Calculated properties

With DFT (PBEsol), we obtain for SiO2 [Cc, no. 9] (+2.4% shear strain between [100] and [010]) (remark: doubtful) a hole mass (harmonic mean over directions) of 3.008 m_e.